r²SCAN gives an Al dopant on a Pt site (Al_{Pt}) in PtSi₂ [Fm-3m] (sublattice concentration 1/16) a substitution energy of 3.17 eV. r²SCAN gives a Br dopant on a F site (Br_{F}) in PbFCl-type LaSF (with 12.5% bromine) a calculated widest gap near the Fermi level of 1.531 eV and a calculated gap between filled and empty levels of 1.531 eV. Measurements on undoped LaSF (tetragonal, PbFCl type, P4/nmm) find an optical gap of 3.0 eV (diffuse reflectance). PBEsol gives a (100) film of LaSnO (~10 Å thick, indexed on the ordered crystal's axes) a work function of 2.83 eV. OFR2 gives a Mg dopant on an In site (Mg_{In}) (6-fold site) in Sr₂In [P31m] (sublattice concentration 1/9) a density of states within about 0.4 eV of the Fermi level of 0.955 states/eV per atom. PET-OMat-S (machine-learned potential) predicts that Rb substituting for Cs in Cs2PdH2 [I4/mmm] (1 in 10) has a substitution energy of 0.05 eV. r²SCAN gives the Ag₂GeTe₃ (110) surface [Cmc2₁] (film 13.2 angstroms in thickness) a calculated smallest direct gap of 0.700 eV. EV93 predicts that a neutral missing Te atom (v_{Te}) (next to 3 In) in a sheet of InSbSeTe₂ (35-atom supercell) (remark: doubtful) has an ionization energy of 4.09 eV. PET-OMAD-S (machine-learned potential) gives a Ga dopant on an Al site (Ga_{Al}) (4-fold site) in Sr₂Pt₄CuAl₃ [P-4m2] (sublattice concentration 1/12) a substitution energy of 0.20 eV. PBEsol gives the Mg₂LaSnGe (100) surface [I4mm] (film 13.2 angstroms in thickness) a work function of 3.72 eV. HSE06 predicts that the (001) surface of aragonite CaCO3 [Pnma] (4.0 Å film) has a calculated smallest direct gap of 5.445 eV. HLE17 gives a sheet of ordered MoS₀.₅Te₁.₅ [C2/m] (thickness 1 layer) (remark: doubtful) an ionization energy of 6.47 eV. HSE12s+SOC gives the MgPt₂Al (110) surface [P4/mmm] (film 4.1 angstroms in thickness) a density of states within about 0.2 eV of the Fermi level of 0.400 states/eV per atom. LDA gives the Pb₆STe₅ (10-10) surface [P-3m1] (film 7.8 angstroms in thickness) (remark: doubtful: it includes the strain energy of another functional's geometry) a surface energy of 0.56 J/m². PET-OMAD-S (machine-learned potential) predicts that the (100) surface of RbNaSe [P4/nmm] (12.0 Å film) has a surface energy of 0.36 J/m². HSE06 gives the Ti₃Ir₂Zn₃ (10-10) surface [P-62m] (film 6.0 angstroms in thickness) (remark: doubtful: it includes the strain energy of another functional's geometry) a surface energy of 2.40 J/m². HISS gives the ScPd₇As₂ (100) surface [I4/mmm] (film 6.0 angstroms in thickness) a density of states within about 0.2 eV of the Fermi level of 0.252 states/eV per atom. r²SCAN predicts that ZnSe [R3m] has a formation energy of -0.84 eV per atom. In experiments on ZnSe (F-43m), the formation enthalpy is -163 kJ/mol (298 K). PBEsol gives a vanadium dopant on a Nb site in NbWSi₃C₅ [P3m1] (sublattice concentration 1/4) a substitution energy of -0.16 eV. PBEsol gives a Mg dopant on a Ti site (Mg_{Ti}) (13-fold site) in Ti₃FeIr₂ [P4/mmm] (with 8.33% magnesium) a density of states within about 0.4 eV of the Fermi level of 0.730 states/eV per atom. r²SCAN gives the (11-20) surface of Ag4CuIn [P3m1] (8.8 Å film) a surface energy of 0.75 J/m². rVV10 gives Ti₂Pt₃S₅Se₅ [Cm] a formation energy of -0.72 eV per atom. HSE06 gives a neutral missing I atom (v_{I}) in Cs₂TcBr₄I₂ [I4/mmm] (36 atoms per supercell, pure elements as reference) (remark: doubtful: it includes the strain energy of another functional's geometry) a formation energy of 0.07 eV. PBEsol gives BaAg₅Zn₂ [Immm] a volume of 20.2 Å³ per atom. PBEsol gives the (100) surface of Y2ScAu2 [P4/mbm] (11.9 Å film) a density of states within about 0.2 eV of the Fermi level of 1.119 states/eV per atom.